the lithium aluminum chromium oxide Li2AlCrO4 (space group R-3m) was studied in HSE06, where its net magnetization equals 0.00 μ_B/atom.